MACE-MPA-0 (machine-learned potential) run on FeCoNi in No. 38, +3% isotropic strain within the (001) plane finished: V/N = 11.8 Å³ per atom
MEAM (force field) run on L12 PtNi3 in Pm-3m, at 2 GPa (remark: without LO-TO splitting) finished: highest optical phonon frequency at Γ = 283 cm-1
rSCAN run on CuSe in No. 225 finished: density of states within about 0.2 eV of the Fermi energy = 0.508 states/eV per atom, mean magnitude of the group velocity on the Fermi surface = 8.324 10⁵ m/s
MACE-MPA-0 (machine-learned potential) run on TaW₂Nb₂ in No. 139 finished: V/N = 17.3 Å³ per atom